{"formula": "Er2PdGa3", "sg": "Cm, no. 8", "xc": "r²SCAN", "remark": "4f moments left out", "magnetic moment per atom [μB per atom]": 0.0}
{"formula": "BaRuGa3", "sg": "Pm-3m", "xc": "r²SCAN", "magnetic moment per atom [μB per atom]": 0.0}
{"formula": "inverse trirutile Cr2TeO6", "xc": "r2SCAN+U+rVV10", "magnetic moment per atom [μB per atom]": 0.0}
{"formula": "SnTaNbO6", "sg": "Cm, no. 8", "xc": "r²SCAN", "magnetic moment per atom [μB per atom]": 0.0}